Calculated properties

formula	case	functional	lowest zone-center optical phonon frequency (negative if imaginary) [cm-1]
argutite (GeO2)	-1.2% biaxial strain in the (001) plane	rigid-ion Morse (force field)	216.7